Calculated properties

DFT-r2SCAN run on Y2FeCu [Amm2] finished: log moment slope with log volume = 0.75, hydrostatic bulk modulus = 66.0 GPa
DFT-r2SCAN run on SrNi5 [P6/mmm] finished: log moment slope with log volume = 0.72, hydrostatic bulk modulus = 126 GPa